Computed values

When orthorhombic ordered Mg0.5Cd0.5Pt2Ga (Cmmm) is calculated with PET-MAD-S 1.6 (machine-learned potential) (remark: doubtful: the cell and its end members may not have kept one structure), the ΔH_mix relative to MgPt2Ga (I4/mmm) and CdPt2Ga (I4/mmm) is 3.617 meV atom⁻¹.